- C24H20O4 [P21/c]: r2SCAN+D3(BJ) (remark: without LO-TO splitting) ω_max(Γ) 3263 1/cm
- Nb2BiO6 [C2/m]: PBEsol (remark: without LO-TO splitting) ω_max(Γ) 702 1/cm